formula; space group; system; method; remark; result
Ca2Zn3Al; P63/mmc; (10-10) surface, 4.8 Å film; r²SCAN; -; specific surface energy 0.8 J/m2
MnN₂W; P6₃/mmc; chromium-on-tungsten substitution (CrW), 1-in-8 replacement; optPBE-vdW; doubtful: it includes the strain energy of another functional's geometry; ΔE_sub -0.3 eV
Ti2NbPt3; Imma; -; r²SCAN; -; "unit cell dimension a 3.973 Å; b 7.926 Å; lattice parameter c 11.90 Å; ρ_calc 13.72 g/cm³; nearest-neighbor distance averaged over all atoms 2.768 Å; shortest interatomic distance 2.738 Å"
Ba₄Ga₂O; P2₁/m; neutral interstitial gallium (Gaᵢ), 28 atoms per supercell; HSE06; -; DOS near EF (about ±0.4 eV) 0.535 states/eV per atom
Al₅Fe; I4/mcm; neutral aluminum-on-iron antisite (AlFe), Al-rich case, periodic cell with 24 atoms; WC; doubtful: it includes the strain energy of another functional's geometry; formation energy E_f 0.6 eV
La2Ni2SbP; P-6m2; Au substituting for Ni (next to 3 Sb), 1 in 8; r²SCAN; -; DOS near EF (about ±0.4 eV) 0.547 states/eV per atom
Cu₂Y₃; Cmmm; (100) surface plane, 4.4 Å thick film; r²SCAN; -; DOS near EF (about ±0.2 eV) 1.291 states/eV per atom
Ti2NbIn; P4/mmm; (110) surface, 4.7 Å film; r²SCAN; -; specific surface energy 1.8 J/m2